Within DFT-r2SCAN, B_In in bixbyite In2O3 (In site with C2 symmetry, neutral charge state, off-site B resembling an interstitial-vacancy pair) is found to have a minimum boron–oxygen separation within the combined coordination environment of B and its starting site of 1.39 Å, a B–O stretching force constant for the nearest O among the neighbors of B and of its initial site of 18.8 eV/Å², a boron–oxygen separation (2nd–3rd closest O atoms neighbouring B or its initial position) of 1.42 Å, a k_stretch(B–O) for the 2nd–3rd nearest O neighbouring B or its starting site of 16.2 eV/Å², a 4th shortest B···O contact distance among O atoms adjacent to B or to its initial position of 3.09 Å and a longitudinal spring constant between boron and its 4th nearest oxygen atom among the neighbors of its relaxed and initial positions of -0.7 eV/Å².